Computed values

1. monoclinic HfO2(-111), initially bare, with O replaced by S at 6.9 per nm², recoil ejection of HfS from the surface, kick along the outward normal to the group HfS as a whole with ligands that it shared with its neighbours, which has 4 Hf-S and 1 S-Hf bonds to the surface and whose Hf lies 1.21 Å below the highest atom, 1.31 nm² cell at 0 K, one trajectory after a recoil of 16.34 eV, the departing fragment being the kicked atoms with any ligands that hung on them, less any that have broken away: r2SCAN molecular dynamics out-of-plane kinetic energy of the departing fragment at 14.63 fs 14.74 eV, out-of-plane kinetic energy of the departing fragment at 29.33 fs 12.76 eV, out-of-plane kinetic energy of the departing fragment at 44.66 fs 11.21 eV, out-of-plane kinetic energy of the departing fragment at 58.15 fs 9.99 eV, out-of-plane kinetic energy of the departing fragment at 75.43 fs 8.38 eV, out-of-plane kinetic energy of the departing fragment at 96.43 fs 6.10 eV